Calculated properties

r²SCAN molecular dynamics gives one impact of a neutral 5 eV Cl atom on clean Mo(110) (normal incidence, impact parameters 0.87 Å to top-layer Mo and 0.84 Å to Mo at depth 2.1 Å, slab at 0 K, depth measured from the topmost host atom, positive inward) (remark: one trajectory, not a mean) a projectile KE after 1.3 fs of 7.11 eV, a projectile KE after 11.1 fs of 8.17 eV, a projectile KE after 20.4 fs of 8.78 eV, a projectile KE after 32.3 fs of 2.76 eV, a projectile KE after 46.8 fs of 4.24 eV and a projectile KE after 59.9 fs of 4.31 eV. r²SCAN+rVV10 gives a surface N atom (bonded to 2 H, and to O of the adsorbate; donating an H bond to N; 1.8 Å above the adsorbate-free surface's top heavy atom) beside reacted O3 (split into H2NO (with NH2 from the slab, with no bond to the surface) and O2 (on Ga)) on GaN (101̄0) face with all top gallium sites singly occupied by NH₂ and all top nitrogen sites singly occupied by hydrogen (adsorbate coverage of 1.01 per nm²) (remark: other products may be lower) a smallest bond length d(N–H) of 1.02 Å, a d_max(N–H) of 1.04 Å, a distance from surface N to the bonded O atom of the adsorbate of 1.29 Å and a H···A contact length of the donated hydrogen bond (A = N) of 1.94 Å. GGA-PBEsol predicts that P21/c HfO₂ with 3.12% of the cations replaced by Sr, charge-balanced by O vacancies at 1.56% site concentration (film constrained in plane to the (001) net of the polar phase, biaxially strained by +2%, own lowest-energy orientation, alloy modeled by one Hf₃₁SrO₆₃ SQS) (remark: not checked against measurements) has an energy difference from the polar Pca2_1 film, E − E_film(Pca2_1) of -76.5 meV per formula unit. LDA gives a bilayer of BiTeCl (Cl-Bi-Te from the bottom) on BiTeCl (Te-Bi-Cl from the bottom) in AbC AbC stacking (sites lettered from the bottom, anions in capitals) (remark: not checked against measurements) an energy of the valence band top measured from the vacuum level above of -6.012 eV and a conduction band edge E_c relative to the vacuum level on the upper side of -4.326 eV. rev-vdW-DF2 gives the reaction SiH3N(CH3)2* → SiH2N(CH3)2* + H* on Ru/Si-terminated CsCl-type RuSi(110) precovered with 3.1 PF3 per nm² (0.97 nm² cell) (remark: this method missed its lab check on clean surfaces' barriers) an energy barrier for the surface reaction from the adsorbed initial state of 0.25 eV, a transition-state level on the energy profile, with the gas-phase reactant as zero of -1.30 eV and a transition-state energy relative to that on the clean surface, both referenced to the gas phase of 0.68 eV. RPBE//rev-vdW-DF2 gives the gas–solid reaction WO₂Cl₂(g) + H₂(g) -> W(s) + O₂(g) + 2 HCl(g) (remark: this method missed its lab check, putting depositions too far uphill) a ΔE_el for the reaction of 5.71 eV, a free energy change of the reaction at 200 °C, 1 bar of each gas of 5.06 eV, a free energy change of the reaction at 300 °C, 1 bar of each gas of 4.93 eV and a free energy change of the reaction at 400 °C, 1 bar of each gas of 4.80 eV. r²SCAN-D4/SMD//B3LYP-D4 gives NH₃-assisted hydrolysis of the Si–N bond in the silicon nitride cluster model SiH(OH)₂-NHSiH₃ in aqueous solution (3 additional explicit water molecules, 1 M etchant, associative mechanism) (remark: this method missed its lab check; the change with temperature is unreliable; ωB97M-V's Si-N barriers are far below those from measured etch rates) a log10 of the Eyring rate constant per bond (s⁻¹) at 80 °C and 1 M etchant of 4.8. B3LYP-D4/C-PCM gives the Sn(OH)₃-OSn(OH)₂CH₃ cluster (model of a Sn-oxo resist) undergoing Sn-O bond cleavage by OH⁻ in aqueous solution (microsolvated by 3 additional H2O, c(etchant) = 1 mol/L, bond hydrolysis) (remark: this method missed its lab check; the metal has fewer neighbors than in many solids, so may react far more easily than its film; the metal may hold too few waters; ωB97M-V's barriers on metals are below measured ones; forms with a further bridge, which can be much lower, were left out) a G(top) − G(bottom) at 25 °C for the two points that set the ωB97M-V barrier of 36.0 kJ mol⁻¹. PBEsol on HSE06 geometries predicts that a Mn interstitial defect in zinc-blende Si₀.₅Ge₀.₅ (space group No. 216) (an ordered alloy, charge 0, spin 3/2, about C3v symmetry, nucleus: Mn with 4 Si at 2.43 to 2.53 Å and 6 Ge at 2.77 to 2.86 Å, part of the defect and with the most spin) (remark: the ground state is unsure) has a N↑ − N↓ in the atom's Voronoi cell of 2.893 electrons. r²SCAN+rVV10 predicts that an orthorhombic (Pca2_1) Hf₀.₅Zr₀.₅O₂(001) ferroelectric capacitor with Ti-terminated TiN(111) electrodes at zero bias (8 cation planes thick, ordered alloy, rock-salt TiN strained to fit the film, abrupt single-domain model, polarization counted from cubic fluorite, with 1/2 O added and 1/2 H added for each outermost cation at its top interface, polarized away from the top interface) (remark: not checked against measurements; the film became distorted at an interface) has a zero-field P_z of the mid-film structure (cubic fluorite reference) of 51.8 μC/cm², an electric displacement field (D) at the film midplane of 50.7 μC/cm², an out-of-plane strain ε_zz in the middle of the film (vs. bulk at the same in-plane lattice constants) of 0.1 % and a bulk value of the average out-of-plane cation–anion polar shift of 0.29 Å. r²SCAN predicts that gallium antimonide (space group No. 216) (stretched along [221], otherwise unconstrained) has a lateral strain normal to both the tensile axis and [11̄0] at 15% elongation of -5.0 %, a lateral strain normal to both the tensile axis and [11̄0] at 17.5% elongation of -5.9 %, a lateral strain normal to both the tensile axis and [11̄0] at 20% elongation of -6.9 %, a lateral strain normal to both the tensile axis and [11̄0] at 21.2% elongation of -7.6 % and a lateral strain normal to both the tensile axis and [11̄0] at 22.5% elongation of -7.0 %. r²SCAN ΔSCF on r²SCAN+rVV10 geometries predicts that an O atom (in CH5O3Si; bonded to H and O; accepting an H bond from O, donating an H bond to O) of the adsorbed product of the step O-SiH2Me* + O3 → O-SiHMe(OOOH)* (earlier: SiH3Me binds at O-H and loses H as H2) on α-cristobalite SiO2(101) with 4.9 single silanols per nm² (coverage 0.61 per nm²) (remark: not checked against measurements; the product may have lower forms) has an O 1s core-level shift in the initial-state approximation (referenced to O bonded to O in gas-phase O₃) of -1.04 eV. r²SCAN ΔSCF on r²SCAN+rVV10 geometries predicts that a C atom (in C4O4W; bonded to O and W, and to 2 Co of the surface) of the adsorbed product of the step W(CO)5* → W(CO)4* + CO* (earlier: W(CO)6 dissociates at its bond to CO) on clean Co(0001) (adsorbate coverage of 1.19 per nm²) (remark: its lab check passed, but had no case like this; the product may have lower forms) has a C 1s BE (vs. E_F, one-point calibration to experiment) of 285.11 eV. ωB97M-V/C-PCM//B3LYP-D4 gives the aqueous cleavage of the Si-Cl bond of Si(SiH3)3-Cl (a cluster model of silicon after a halogen's etch) by HO2⁻ (keeping its O-O bond) (3 additional explicit water molecules, 1 M etchant, associative mechanism) (remark: this method missed its lab check; no saddle was found, so a constrained structure stands in for it; in ωB97M-V/SMD it lies below a neighboring minimum, so is no barrier from that side) a Gibbs free energy of TS2 (Si–Cl bond cleavage) relative to the separated reactants at 25 °C of -73.2 kJ mol⁻¹. GGA-PBEsol gives the I adatom on the (111) surface of copper (space group No. 225) (I* on the step hcp site, I–Cu bonds: 1 to the step edge and 2 to the terrace, one adsorbate per 7.6 Å step length, non-reconstructed (332) vicinal slab, 11.7 Å terraces, close-packed B-step with a triangular microfacet) a vertical position with respect to the bulk-terminated step edge (positive upward) of 2.13 Å, a signed horizontal distance from the ideal, unrelaxed step edge (downhill positive) of -1.26 Å and a minimum I-Cu distance of 2.57 Å. HSE predicts that H interstitial in amorphous In-Si-Zn-O (In:Si:Zn = 3:1:2) (remark: a learned potential made the glass; not checked against measurements; the RPA puts such levels lower in energy) has a std. dev. over samples of the (+1/-1) CTL (lowest-energy site per charge state, hydride sites only at charge -1) of 0.14 eV. r²SCAN+rVV10 gives one N atom on free-standing monolayer 1H-MoS₂ with O in place of one S of the upper face (placed at its deepest site) (remark: bonds of the sheet break open) a total spin magnetic moment of 1 Bohr magnetons. DD-RSH-CAM predicts that Mo at the Al position in alpha-aluminium fluoride (remark: less sure for a partly filled d or f shell; the host's gap may be too wide) has a double acceptor level (-/2-) above E_v of 14.51 eV, a double acceptor level (-/2-) below E_c of 1.02 eV, a triple acceptor level (2-/3-) above E_v of 15.21 eV and a triple acceptor level (2-/3-) below E_c of 0.32 eV. HSE06 on r²SCAN geometries predicts that a Ga atom (bonded to 5 O at 1.85 to 2.18 Å) in amorphous Ga-Zn oxide (Ga:Zn = 1:1) (defect-free, quenched sample 5) (remark: such values missed their lab check; a learned potential made the glass) has a quadrupole interaction constant C_Q of the ⁷¹Ga nucleus of -18.1 MHz. rev-vdW-DF2//r²SCAN+rVV10 gives the reaction Ti(dmae)* + Hdmae(g) → Ti(dmae)2* + H* (on O) (dmae = 2-dimethylaminoethoxide) at a top Ti atom (originally bonded to 5 O) on pristine (101) facet of anatase TiO₂ (periodic surface cell, 1.55 nm² in area) (remark: not checked against measurements; crowded by its periodic images) a ΔE_rxn for the ligand-uptake step of -1.15 eV. r²SCAN on r²SCAN+rVV10 geometries gives one Ne atom in amorphous LaAlO₃ network (lowest-energy solute site in one amorphous cell, centred 2.4 Å from the nearest atom of the solute-free host, minimum solute–host separation r(Ne–O) = 2.60 Å) (remark: not checked against measurements; a learned potential made the glass) an E_sol (vs. free gas, < 0 if bound) of 0.30 eV. HSE gives Ta at the Ga position in monoclinic gallium(III) oxide (charge +1, spin 1/2, on the Ga site with 6 O at a mean 2.00 Å, about Cs symmetry, nucleus: O with 3 Ga at 1.89 to 2.08 Å and 1 Ta at 2.14 Å, 2.14 Å from the atom with the most spin, mean of 2 alike) (remark: sensitive to the k-mesh) a ¹⁷O hyperfine coupling (A_xx + A_yy + A_zz)/3 of -3.42 MHz, an electron–nuclear dipolar coupling constant T for ¹⁷O (A∥ = A_iso + 2T) of -2.38 MHz, an electric quadrupole interaction constant eQV_zz/h of O-17 of -2.44 MHz, an asymmetry parameter η of 0.53, a N↑ − N↓ in the atom's Voronoi cell of 0.039 electrons and an atomic p spin population ρ_p (PAW sphere) of 0.002 electrons. LAK on r²SCAN geometries predicts that an In atom (neighbours O at 2.13, 2.17 and 2.17 Å; H at 2.04 Å; nearest metal Ga at 3.35 Å; 2.04 Å from the defect) with the most spin in its sphere at an O vacancy holding one H (charge 0; as H on metal; the missing O was bonded to 4 In; nearest metals In at 2.2 Å, In at 2.3 Å, In at 2.6 Å, In at 2.7 Å and Ga at 3.6 Å) in amorphous InGaZnO4 of low density (5.53 g/cm³) (remark: not checked against measurements; a learned potential made the glass; the isotropic part lacks core polarization; this form is never the stable one in HSE06) has a Fermi contact term for ¹¹⁵In of 6496 MHz, a smallest-magnitude principal value of the ¹¹⁵In hyperfine tensor of 6411 MHz, a ¹¹⁵In hyperfine coupling tensor principal component (intermediate in magnitude) of 6422 MHz and a ¹¹⁵In A-tensor principal value (largest by absolute value) of 6657 MHz. TASK predicts that an O vacancy near the interface of HfO2 on Ga-terminated GaAs(001) (5.7 Å into the amorphous HfO2 from interface 2, the lower cation-terminated (001) face of GaAs against HfO2, at a site bonded to 3 Hf) (remark: one site in one model; shallow levels aren't counted) has a thermodynamically stable charge state for all Fermi levels in the GaAs gap of 1 e. PBEsol on rescaled r²SCAN geometries gives interstitial I in TaN (space group P-62m) (I takes a site of N and pushes that atom out, under 1 bar of I2, if no compound forms) (remark: not checked against measurements; the small cell strains the interstitial, raising its energy) a log10 of the equilibrium concentration of dissolved I in atoms per host atom at 100 °C of -167.4, a log10 of the equilibrium concentration of dissolved I in atoms per host atom at 400 °C of -95.2 and a log10 of the equilibrium concentration of dissolved I in atoms per host atom at 800 °C of -61.6. RPBE//rev-vdW-DF2 gives the reaction IrCp(CO)2(g) + 29/2 O3(g) → Ir(s) + 7 CO2(g) + 29/2 O2(g) + 5/2 H2O(g) (remark: this method missed its lab check, putting depositions too far uphill) a ΔE_el for the reaction of -52.26 eV, a free energy change of the reaction at 200 °C, 1 bar of each gas of -57.60 eV, a free energy change of the reaction at 300 °C, 1 bar of each gas of -58.77 eV and a free energy change of the reaction at 400 °C, 1 bar of each gas of -59.92 eV. r²SCAN predicts that a Zn atom (bonded to 4 O; 3.23 Å from the defect) at an O vacancy holding one H (charge -1; as H on metal; the missing O was bonded to 1 In and 3 Zn; nearest metals Zn at 1.9 Å, Zn at 2.1 Å, Zn at 2.1 Å, In at 2.2 Å and Zn at 3.1 Å) in amorphous In-Zn oxide (In:Zn = 1:3) (remark: not checked against measurements; a learned potential made the glass; it may ionize in a larger cell; metals trap two of the electrons, and in HSE06 such forms are almost never as stable as charge +1; without the cell's charged background, about 0.2 eV higher per unit of positive charge; with the core hole its sign may differ) has a Zn 1s BE shift (initial state only) vs. mean Zn BE of the defect-free film of 0.53 eV and an initial-state zinc 1s core-electron binding energy minus that of the same atom without the defect of 0.10 eV. RPBE//rev-vdW-DF2 predicts that the reaction cyclo[CH2CHCHCHCHCH]* → C6H6* + H* on Si/Ti-terminated C54-TiSi2(131) (axes a < b < c) (remark: not checked against measurements) has a surface reaction energy ΔE, each adsorbate in its own cell of -0.44 eV. transition-state theory on r²SCAN+rVV10 gives the reaction Si-C + CH3OH → Si-OCH3 + H-C of one molecule with one Si-C bond in bridged organosilica glass (SiCOH) with 25% CH₂ and 75% O bridges (simulated as Si₃₂C₁₆O₄₈H₃₂) (single typical site: bond length 1.85 Å, Si under attack with 2 O and 2 C neighbors, departing C with 2 H and 2 Si neighbors and angles to the bond of 109°, 109° and 110°) (remark: not checked against measurements; the glass is a bond-switching model; no tunnelling or back reaction) a lg A at 900 °C (prefactor A in s⁻¹, incl. ZPVE contribution) of 12.8. RPBE on rescaled r²SCAN geometries predicts that the defect pair of arsenic and off-center fluorine, each replacing one silicon atom, in nickel monosilicide (space group No. 62) (MnP type, 96-site supercell, r = 3.22 Å (lattice-site distance 3.80 Å), 2 common host neighbours, F has 3 Ni nearest neighbours) (remark: not checked against measurements; may include binding to the vacancy beside F; the interaction reaches far, so further shells and periodic images may matter) has a binding energy (positive for attraction) of 0.139 eV. ωB97M-V/SMD//B3LYP-D4 gives the aqueous oxidation of the Si-Si bond of SiH2F-SiH3 (a cluster model of silicon) by peracetic acid with HF (3 further explicit waters, etchant at 1 mol/L, its parts already together, multistep oxidation) (remark: this method missed its lab check) a ΔE‡_elec(gas) contribution to ΔG‡ (25 °C) of 56.4 kJ mol⁻¹, a solvation contribution to the Gibbs free energy of activation (implicit solvent, 25 °C) of -27.1 kJ mol⁻¹, a ZPE part of the Gibbs barrier (25 °C) of 0.0 kJ mol⁻¹, a ΔH_therm contribution to ΔG‡(25 °C) of 0.3 kJ mol⁻¹ and a -TΔS term in the Gibbs free energy barrier at 25 °C of 49.1 kJ mol⁻¹. DD-PBE0 on HSE06 geometries predicts that the Ta-Sr pair (Ta_Hf–Sr_Hf) in monoclinic hafnia (charge 0, spin 1/2, about C1 symmetry, nucleus: Sr with 7 O at 2.32 to 2.47 Å, part of the defect, 2.37 Å from the atom with the most spin) has a N↑ − N↓ in the atom's Voronoi cell of 0.017 electrons.